Simulation summary

DFT-r2SCAN predicts that SnGeHf$_2$O$_8$ in Cmm2 has a calculated bandgap energy of 2.85 eV.
LDA+SOC gives La3AlGe in Pm-3m a mean density of states in a window of roughly ±0.2 eV centred on E$_F$ of 1.136 states/eV per atom.
DFT-PBEsol predicts that tetragonal Ba2O6RuSn in P4/mmm, tetragonal has a magnetic moment of 0.17 μB/atom.
SCAN predicts that Ge$_3$SiO$_8$ in Cmmm (+3% (001) biaxial strain) has a calculated bandgap energy of 2.57 eV.